Sr2CoCu (space group #160) by optB88-vdW => E_form 0.07 eV atom⁻¹
Cd3ZnTe2S2 (space group #25) by PBEsol => atomic volume 27.6 Å3/atom